DFT results

A thin film exposing the (0001) face of Ni1 Pt2 (about 13 Å thick ({111} on the underlying cubic axes), with Ir for the outermost Pt) was studied in PBE (remark: doubtful), where its magnetic moment equals 0.53 μB/atom.